Simulation summary

tetragonal Ru₃Ti₅ (P4/mmm, No. 123), (110) slab, 8.6-Å-thick slab; HISS; theoretical band gap 0.0 eV
Ca8PtIn2 (C2/m), (001) surface, 20.2 Å film; OFR2; density of states within about 0.2 eV of the Fermi level 0.925 states/eV per atom
hexagonal In₂SeTe (P6̄m2, No. 187), point defect Ga_In (next to 1 In and 3 Te), sublattice concentration 1/16; r2SCAN+D3(BJ); substitution energy 0.1 eV
rhombohedral Pt₄Rh (R3̄m, No. 166), (101̄1) slab, 9.5-Å-thick slab; SOGGA (remark: doubtful: it includes the strain energy of another functional's geometry); surface energy 2.4 J/m2
SrBeAsH (P3m1); PBE0; theoretical widest gap near the Fermi level 2.834 eV; theoretical gap between filled and empty levels 2.834 eV
Co2B (I4/mmm); r2SCAN (remark: doubtful: the cells may be in different spin or electronic states, so their differences needn't come from the stated change); shear modulus (Hill average) 55.80 GPa; Young's modulus (Hill average) 155.5 GPa
tetragonal SiTaTe (P4/nmm, No. 129), nanosheet, 2-layer stack; HSE06+D3(BJ); density of states within about 0.2 eV of the Fermi level 0.328 states/eV per atom
Ga₂Ir₂MgSc, (112̄0)-oriented film, thickness ≈ 9 Å; HSE06; theoretical band gap 0.0 eV
trigonal IrYZn (P31m, No. 157), point defect Cd_Zn, sublattice concentration 1/9; r2SCAN+SOC; density of states within about 0.4 eV of the Fermi level 0.460 states/eV per atom
BiInSn, (100)-oriented film, ~9 Å thick, outermost In replaced by Au; vdW-DF (remark: doubtful); density of states within about 0.2 eV of the Fermi level 0.514 states/eV per atom
YInSe3 (P21/m), (010) surface, 6.2 Å film; SevenNet-0 (machine-learned potential); surface energy 0.4 J/m2
monoclinic S₃SbSc (P2₁/m, No. 11); HSE06+D3; density 3.719 g/cm³; mean distance to the nearest neighbour 2.533 Å; lattice constant a 6.797 Å; lattice constant b 3.735 Å; lattice constant c 9.248 Å; β of the conventional cell 90.38 °